- Nb$_{3}$V$_{3}$As$_{2}$ (R32, #155): SevenNet-l3i5 (machine-learned potential) volume 15.4 Å³/atom
- HfTaSnS$_{6}$ (P3m1, #156), at 3 GPa: PBE+D3(BJ) mean density of states in a window of roughly ±0.2 eV centred on E$_{F}$ 0.248 states/eV per atom